DFT results

With optB88-vdW//rev-vdW-DF2, we obtain for the reaction AlHF* → AlH* + F* on Mo(110) (remark: the same calculation in rev-vdW-DF2 missed its lab check) a reaction barrier measured from the adsorbed reactant of 1.04 eV. Calculations on the reaction Ru(EtCp)2 → C14H17Ru* + H* (by C-H scission; Ru(EtCp)2 = bis(ethylcyclopentadienyl)ruthenium) at a full inhibitor layer of bis(dimethylamino)dimethylsilane (bound by SiMe2(NMe2)2 → SiC6H17N2* + ½ H2; 0.7 per nm²) on clean (0001) facet of Co (surface cell area 1.47 nm²) with r2SCAN+rVV10 (remark: not checked against measurements; the inhibitors move aside, over an unknown barrier) yield a TS energy relative to separated reactants of -0.74 eV and an ETS(inhibited) − ETS(uninhibited), each at its best site of -0.13 eV.